Simulation summary

When Ba3Mn2Ni4As6 [I4/mmm] is calculated with r2SCAN, the E_f is -0.82 eV/atom.
When tetragonal WAl2O6 [P42/mnm, No. 136] is calculated with HSE06, the elastic modulus E at the HSE06 level is 364 GPa, the shear modulus is 145.9 GPa and the B (HSE06) is 241 GPa.